DFT results

atomic H adsorbed on clean Ni(111), 1.20 adsorbates per nm²; RPBE; length of the shortest adsorbate-to-surface H-Ni bond 1.72 Å
H2 on bare NiSi(010), Miller indices referred to the Pnma cell with b as the short axis, molecular adsorption, coverage 0.89 nm⁻²; RPBE (remark: the thin slab distorts; the surface is metastable, as it has a lower form); length of the shortest adsorbate-to-surface H-Ni bond 1.75 Å
HBr adsorbed on bare NiAl(110), coverage 1.08 per nm², intact; r2SCAN+rVV10 (remark: at best metastable, as a reacted form is lower in r2SCAN+rVV10); length of the shortest adsorbate-to-surface H-Ni bond 2.12 Å; largest Br-H bond length change upon adsorption 0.056 Å